Computed values

## C4H8BF4LiO in P21/c
r2SCAN+rVV10 results
E_f: -1.18 eV/atom

## V3Mn in Cmcm
r²SCAN results
minimum vanadium–manganese bond distance d_min: 2.52 Å

## Ca2Rh3IrSn4 in P-4m2
r²SCAN results
total DOS at the Fermi energy calculated with SOC: 0.50 per eV per atom

## CsKNa2Se2 in P4mm
r2SCAN+rVV10 results
Cs-site V_zz: 1.87 ×10²¹ V/m²
quadrupole asymmetry parameter for cesium: 0.00
absolute value of eQV_zz/h at the cesium nucleus: 0.155 MHz
maximum cesium nuclear quadrupole resonance (NQR) frequency: 0.033 MHz
K-site V_zz: 0.59 ×10²¹ V/m²
quadrupole asymmetry parameter for potassium: 0.00